Computed values

Calculations on the reaction Si-CH3 + CH3OH → Si-OCH3 + CH4 of one molecule with one Si-CH3 bond in non-crystalline SiC hydrogenated to 42 at.% H (cell formula Si40C44H60) (at one 1.86 Å bond picked as typical, with the attacked Si bonded to 4 C, and the leaving C to 3 H and 1 Si at angles of 107°, 113° and 114° to the bond) with PBE0-D3(BJ) on r2SCAN+rVV10 geometries (remark: the glass is a bond-switching model) yield a theoretical Γ-point band gap of the cell before the molecule is introduced of 4.35 eV, a theoretical Eg (supercell, Γ, pre-reaction complex) of 4.32 eV, a theoretical Eg(Γ) at the transition state of 4.35 eV and a theoretical Eg (supercell, Γ, product state) of 4.37 eV. Calculations on a Si atom (bonded to 2 C and 2 Cl) of intact adsorbed SiMe2Cl2 on bare (010) surface of NiSi (space group Pnma, b < a and b < c) (coverage 0.89 per nm²) with r2SCAN+rVV10 (remark: the thin slab distorts; the surface is metastable, as it has a lower form; at best metastable, as a reacted form is lower) yield a minimum Si–C bond length of 1.84 Å, a largest bonded Si–C distance of 1.85 Å, a minimum Si–Cl bond length of 2.06 Å, a largest bonded Si–Cl distance of 2.09 Å and a perpendicular height above the outermost heavy atom of the adsorbate-free substrate of 3.7 Å.